{"formula": "TaFeSi", "sg": "#62", "xc": "HSE06 hybrid DFT", "electronic DOS in a window of about ±0.4 eV centered on the Fermi energy [states/eV per atom]": 0.445}
{"formula": "Ni6InSn", "sg": "#187", "case": "neutral interstitial B, periodic cell with 24 atoms", "xc": "optB86b-vdW", "electronic DOS in a window of about ±0.4 eV centered on the Fermi energy [states/eV per atom]": 0.739}
{"formula": "La2PdCu3", "sg": "#69", "xc": "DFT (PBEsol)", "electronic DOS in a window of about ±0.4 eV centered on the Fermi energy [states/eV per atom]": 0.610}
{"formula": "Sc3Te4", "sg": "Pbam", "case": "neutral Te vacancy (4-fold site), 28-atom cell", "xc": "r²SCAN+SOC", "electronic DOS in a window of about ±0.4 eV centered on the Fermi energy [states/eV per atom]": 0.499}
{"formula": "Ta3Si", "sg": "I-4", "xc": "r²SCAN+SOC", "electronic DOS in a window of about ±0.4 eV centered on the Fermi energy [states/eV per atom]": 0.597}
{"formula": "CaLaInSn", "sg": "#216", "case": "neutral Ca-on-Sn antisite, periodic cell with 32 atoms", "xc": "HSE06 hybrid DFT", "electronic DOS in a window of about ±0.4 eV centered on the Fermi energy [states/eV per atom]": 0.535}
{"formula": "BaRh2Si2", "sg": "#14", "case": "substitutional Co on the Rh site (site 2 of 2), 12.5% Co-doped", "xc": "r2SCAN meta-GGA", "electronic DOS in a window of about ±0.4 eV centered on the Fermi energy [states/eV per atom]": 0.322}
{"formula": "LaRh3Ga2", "sg": "P6/mmm", "case": "neutral Ga vacancy, 36-atom cell", "xc": "DFT (PBEsol)", "electronic DOS in a window of about ±0.4 eV centered on the Fermi energy [states/eV per atom]": 0.537}
{"formula": "TiMo3S5Se3", "sg": "#156", "xc": "HSE06+D3(BJ)", "electronic DOS in a window of about ±0.4 eV centered on the Fermi energy [states/eV per atom]": 0.059}
{"formula": "L12 MnNi3", "sg": "Pm-3m", "case": "Sn substituting for Mn, 25% Sn", "xc": "HSE06 hybrid DFT", "electronic DOS in a window of about ±0.4 eV centered on the Fermi energy [states/eV per atom]": 0.282, "spin polarization near the Fermi level [%]": -20.42, "net spin magnetic moment per cell [μB]": 19.81, "largest atomic spin magnetic moment [μB]": 3.986}
{"formula": "TiNbAlN", "sg": "#187", "case": "neutral Ti self-interstitial, periodic cell with 32 atoms", "xc": "WC", "electronic DOS in a window of about ±0.4 eV centered on the Fermi energy [states/eV per atom]": 0.507}
{"formula": "La8Ge3Se5", "sg": "#166", "case": "neutral Ge vacancy, periodic cell with 32 atoms", "xc": "r²SCAN+SOC", "electronic DOS in a window of about ±0.4 eV centered on the Fermi energy [states/eV per atom]": 0.415}
{"formula": "CaNi3O4", "sg": "Pm-3n", "case": "neutral O vacancy, 32-atom cell", "xc": "DFT (PBEsol)", "electronic DOS in a window of about ±0.4 eV centered on the Fermi energy [states/eV per atom]": 0.496}
{"formula": "PtNi3Si4", "sg": "P21/m", "case": "Sb substituting for Si (next to 6 Ni and 2 Si), 1 in 16", "xc": "HISS", "electronic DOS in a window of about ±0.4 eV centered on the Fermi energy [states/eV per atom]": 0.208}
{"formula": "anti-CdI2-type Ti2O", "sg": "P-3m1", "case": "N substituting for O, 1 in 9", "xc": "DFT (PBEsol)", "electronic DOS in a window of about ±0.4 eV centered on the Fermi energy [states/eV per atom]": 0.460}
{"formula": "ScMo2Al4", "sg": "I4/mmm", "xc": "vdW-DF3-opt2", "electronic DOS in a window of about ±0.4 eV centered on the Fermi energy [states/eV per atom]": 0.496}
{"formula": "RuFeIr4", "sg": "#47", "case": "neutral Ru vacancy, periodic cell with 36 atoms", "xc": "optB88-vdW", "electronic DOS in a window of about ±0.4 eV centered on the Fermi energy [states/eV per atom]": 1.095, "spin polarization near the Fermi level [%]": -3.11, "net spin magnetic moment per cell [μB]": 12.89, "largest atomic spin magnetic moment [μB]": 2.407}
{"formula": "AuBiOS", "sg": "Cmme", "case": "neutral H interstitial, 32-atom cell", "xc": "OFR2", "electronic DOS in a window of about ±0.4 eV centered on the Fermi energy [states/eV per atom]": 0.098}
{"formula": "Ti2Mo6CN3", "sg": "#5", "case": "neutral N vacancy (next to 6 Mo), periodic cell with 36 atoms", "xc": "HISS", "electronic DOS in a window of about ±0.4 eV centered on the Fermi energy [states/eV per atom]": 0.351}
{"formula": "ZrTi2N3", "sg": "#139", "case": "neutral Zr vacancy, periodic cell with 30 atoms", "xc": "vdW-DF2", "electronic DOS in a window of about ±0.4 eV centered on the Fermi energy [states/eV per atom]": 0.367}
{"formula": "Co4Ni2Al9", "sg": "#146", "xc": "optB88-vdW", "electronic DOS in a window of about ±0.4 eV centered on the Fermi energy [states/eV per atom]": 0.619}
{"formula": "HfTi5Nb2N8", "sg": "I4/mmm", "case": "V substituting for Ti (site 1 of 2), 1 in 10", "xc": "r2SCAN meta-GGA", "electronic DOS in a window of about ±0.4 eV centered on the Fermi energy [states/eV per atom]": 0.436, "spin polarization near the Fermi level [%]": -2.39, "net spin magnetic moment per cell [μB]": 0.930, "largest atomic spin magnetic moment [μB]": 1.681}
{"formula": "Y2Co2Zn", "sg": "#127", "xc": "rMS-RPBEl", "electronic DOS in a window of about ±0.4 eV centered on the Fermi energy [states/eV per atom]": 0.883}
{"formula": "A15 Nb3Sn", "xc": "AM05", "electronic DOS in a window of about ±0.4 eV centered on the Fermi energy [states/eV per atom]": 1.177}